DFT results

| Compound | Symmetry | System | Method | Remark | Result |
|---|---|---|---|---|---|
| Ru2Al3 | I4/mmm | - | DFT (r2SCAN) | not checked against measurements | bulk ballistic conductance per unit area along [110] at 300 K 0.514 ×10¹⁵ S/m² |
| HfSi2 | Cmcm | - | PBEsol on rescaled r2SCAN geometries | not checked against measurements | bulk ballistic conductance per unit area along [001] at 300 K 0.422 ×10¹⁵ S/m² |
| OsSi | Pm-3m | - | RPBE on rescaled r2SCAN geometries | not checked against measurements | bulk ballistic conductance per unit area along [001] at 300 K 0.456 ×10¹⁵ S/m² |
| TaSi2 | P6222 | - | DFT (r2SCAN) | not checked against measurements | bulk ballistic conductance per unit area along [1-210] at 300 K 0.373 ×10¹⁵ S/m² |
| W2N | I41/amd | - | DFT (r2SCAN) | not checked against measurements | bulk ballistic conductance per unit area along [001] at 300 K 0.722 ×10¹⁵ S/m² |
| Pt2Al3 | P-3m1 | - | PBEsol + non-self-consistent spin-orbit coupling on rescaled r2SCAN geometries | not checked against measurements | bulk ballistic conductance per unit area along [0001] at 300 K 0.304 ×10¹⁵ S/m² |
| Al3Hf | I4/mmm | D022 structure | PBEsol + non-self-consistent spin-orbit coupling on rescaled r2SCAN geometries | not checked against measurements | bulk ballistic conductance per unit area along [110] at 300 K 0.456 ×10¹⁵ S/m² |